First-principles data

DFT-LDA predicts that the (11-20) surface of Mg2SeTe [R3m] (6.6 Å film) (remark: doubtful: it includes the strain energy of another functional's geometry) has a specific surface energy of 0.5 J m-2.